At the DFT-PBEsol level, the (010) face of orthorhombic PtSi [Pnma, No. 62] (9.0 Å thin film) shows a work function of 5.05 eV. In experiments on PtSi (Pnma), the work function is 4.97 eV.

According to r2SCAN+D3(BJ), a 2D slab of hexagonal In₂ZnS₄ [P6₃mc, No. 186] (2-layer stack) (remark: doubtful) has a work function of 7.07 eV.

According to DFT-PBEsol, Sb_Pb in a sheet of Sn₃PbO₄ (1-in-4 replacement) (remark: doubtful) has a work function of 2.43 eV.

According to PBE+D3, a sheet of LuLaTe6 [Amm2] (2 layers) (remark: doubtful) has a work function of 4.84 eV.

At the DFT-PBEsol level, the (100) face of tetragonal Nb₃B₂ [P4/mbm, No. 127] (6.2 Å thin film) shows a work function of 3.99 eV. In experiments on Nb3B2 (P4/mbm), the work function is 3.3 eV (thermionic emission).

According to DFT-PBEsol, the (010) face of B33 NiZr [Cmcm, No. 63] (4.9 Å thin film) has a work function of 3.53 eV.

At the DFT-PBEsol level, a (11-20) film of LiPd (about 10 Å thick, with Zn for the outermost Li) shows a work function of 4.45 eV.

At the DFT (LDA) level, the (100) surface of rutile WO2 [P42/mnm] (7.4 Å film) shows a work function of 6.32 eV. When WO2 (P21/c) is measured, the work function is 4.95 eV.

At the DFT (r2SCAN) level, the (010) face of FeB-type TiSi [Pnma, No. 62] (3.6 Å thin film) (remark: doubtful) shows a work function of 4.36 eV.

At the DFT-PBE level, the (100) surface of PtGe2 [Pnnm] (11.5 Å film) shows a work function of 4.73 eV.

At the DFT-PBE level, the (010) face of FeB-type PtY [Pnma, No. 62] (6.7 Å thin film) shows a work function of 3.68 eV.

At the PW91 level, the (112̄0) face of rhombohedral ZnCuSe₂ [R3m, No. 160] (7.8 Å thin film) shows a work function of 5.58 eV.